Within ωB97M-V//r2SCAN+rVV10, the reaction [C6H6N]* + HfCl4 → Cl* + [C6H6N]HfCl3 at a full inhibitor layer of aniline (bound by aniline + OH* → C6H6N* + H2O; 3.9 per nm²), less one molecule per cell, on amorphous Ta2O5 with 4.7 OH/nm² (simulation cell cross-section 1.27 nm²) (remark: not checked against measurements; in the adsorbed product the ligand only bridges to the surface; one patch of a glass that a learned potential made; the slab has a lower form) is found to have an energy change of reaction from isolated reactants to adsorbed products of -1.08 eV. Within r2SCAN-D4//ωB97X-D3(BJ), H2SO4 → SO2(OH) + OH (gas phase) (parent molecule: sulfuric acid) (remark: not checked against measurements) is found to have a bond dissociation energy at 0 K of 3.61 eV. Within PBE0-D3(BJ)/SMD//B3LYP-D4, the aqueous cleavage of the Sn-O bond of Sn(OH)3-OSi(OH)3 (a cluster model of a silicate of Sn) by OH⁻ (3 further explicit waters, etchant at 1 mol/L, hydrolysis) (remark: this method missed its lab check; no saddle was found, so a constrained structure stands in for it; includes the metal's uptake of water; the metal may hold too few waters; forms with a further bridge, which can be much lower, were left out) is found to have a Gibbs free energy of activation for Sn–O bond cleavage at 25 °C relative to the separated reactants of -59.8 kJ/mol. An O atom (bonded to 2 Ga and 1 Zn; 2.99 Å from the defect) at an O vacancy (charge 0; the missing O was bonded to 1 Ga and 2 Zn; nearest metals Zn at 1.5 Å, Ga at 1.7 Å, Zn at 1.9 Å, Zn at 3.2 Å and Zn at 3.5 Å) in a-InGaZnO4 obtained at a quenching rate of 3 K ps⁻¹ was studied in r²SCAN (remark: such values missed their lab check; a learned potential made the glass), where its oxygen-17 quadrupolar coupling C_Q equals 4.76 MHz and its ηQ equals 0.50. Within r2SCAN on r2SCAN+rVV10 geometries, a surface Ni atom (bonded to H, 6 Al and 4 Ni; level with the adsorbate-free surface's top heavy atom) beside intact adsorbed SiHMe3 on bare NiAl (110) substrate (surface concentration Γ = 1.08 nm⁻²) is found to have a Q_Bader of Ni (ground state) of -1.41 e and a Bader charge on Ni in the core-hole state, including the charge of the hole of -0.61 e. SiH2(NHtBu)2 adsorbed on bare α-quartz SiO2(0001), closed by siloxane bridges (adsorbed as the whole molecule, 0.70 per square nanometre) was studied in r2SCAN+rVV10 (remark: not checked against measurements), where its energy of adsorption, negative when adsorption is favorable equals -0.57 eV. Within RPBE//r2SCAN+rVV10, a neutral Ge atom on Ga's site in H-covered GaN(0001) (H on three top atoms in four, 1.05 nm² cell) (remark: r2SCAN+rVV10 missed its lab check; the polar slab has an unscreened field; the reference has a trapped carrier, so it depends on that one's depth) is found to have a segregation energy from the fifth atomic layer to the top atomic layer (a covered site) (negative if favourable) of -0.75 eV, a segregation energy from the fifth atomic layer to the top atomic layer (a threefold site) (negative if favourable) of -0.88 eV and a fifth-to-third atomic layer segregation energy ΔE_seg (negative when energetically favored) of -0.35 eV. the reaction Ru(C2H5)Cp(CO)2* + H* → RuCp(CO)2* + C2H6* on Ru(0001) precovered with 10.1 H per nm² (1.59 nm² cell) was studied in RPBE//rev-vdW-DF2 (remark: the barrier may be too high, as the path starts above the reactants' lowest state; the search may have missed a lower arrangement of the layer), where its energy barrier measured from the isolated adsorbed reactants equals 1.12 eV. Within a collision-limit estimate on ωB97M(2)//PBE0-D3(BJ), the gas-phase reaction Mg(dmap)2 → Mg(dmap) + dmap (dmap: 1-dimethylamino-2-propoxo) (remark: not checked against measurements) is found to have a log10 of an upper bound on the high-pressure rate constant in s⁻¹ at 200 °C of -32.3, a log10 of an upper bound on the high-pressure rate constant in s⁻¹ at 300 °C of -22.8 and a log10 of an upper bound on the high-pressure rate constant in s⁻¹ at 400 °C of -16.2. Within rev-vdW-DF2 on r2SCAN+rVV10 geometries, one Cu atom on free-standing pristine monolayer 1H-WSe2, at 2% biaxial tension (remark: not checked against measurements) is found to have an out-of-plane migration barrier through the layer from the landing site of 1.60 eV. Within ωB97M-V//ωB97X-D3(BJ), gaseous MoF4Cl2 (name: dichlorotetrafluoromolybdenum) (remark: not checked against measurements) is found to have a vertical ionization potential of 12.40 eV, an adiabatic IE of 10.95 eV, a VEA of 4.43 eV, an electron affinity E(optimized neutral) − E(optimized anion) of 4.80 eV and a first VDE of the corresponding monoanion of 5.09 eV. Within ωB97M-V//ωB97X-D3(BJ), the gas-phase dissociation ZnCl(acac)⁺ → ZnCl⁺ + acac (acac: acetylacetonato) (remark: not checked against measurements) is found to have an E_diss at 0 K of 4.26 eV.